- monoclinic Ag<sub>2</sub>HgI<sub>3</sub>Br (space group Cm): r2SCAN+rVV10 nearest neighbours (Ag–Br) 2.67 Å, nearest neighbours (Hg–Br) 2.77 Å, nearest neighbours (Hg–I) 2.79 Å
- monoclinic Rb<sub>3</sub>CrPu<sub>2</sub>Se<sub>6</sub> (space group C2/m): r2SCAN+rVV10 nearest neighbours (Cr–Se) 2.65 Å, nearest neighbours (Pu–Se) 2.91 Å, nearest neighbours (Rb–Se) 3.35 Å
- trigonal Y<sub>2</sub>RhZn<sub>6</sub> (space group P-3m1): DFT-r2SCAN nearest neighbours (Rh–Zn) 2.57 Å, nearest neighbours (Y–Zn) 3.00 Å
- orthorhombic Li<sub>8</sub>As<sub>2</sub>Se (space group Immm): DFT-r2SCAN nearest neighbours (Li–Li) 2.52 Å, nearest neighbours (Li–Se) 2.56 Å, nearest neighbours (Li–As) 2.60 Å
- rhombohedral NaLi<sub>2</sub>VF<sub>6</sub> (space group R3): r2SCAN+U nearest neighbours (Li–F) 1.90 Å, nearest neighbours (V–F) 1.95 Å, nearest neighbours (Na–F) 2.20 Å
- tetragonal K<sub>2</sub>ReCl<sub>5</sub>F (space group I4mm): r2SCAN+rVV10 nearest neighbours (Re–F) 1.95 Å, nearest neighbours (Re–Cl) 2.34 Å, nearest neighbours (K–Cl) 3.37 Å
- cubic Cs<sub>3</sub>BiSe<sub>3</sub> (space group P2<sub>1</sub>3): r2SCAN+rVV10 nearest neighbours (Bi–Se) 2.67 Å, nearest neighbours (Cs–Se) 3.53 Å
- tetragonal Mg<sub>30</sub>AlVO<sub>32</sub> (space group P4/mmm): r2SCAN+U nearest neighbours (Al–O) 1.98 Å, nearest neighbours (Mg–O) 2.06 Å, nearest neighbours (V–O) 2.15 Å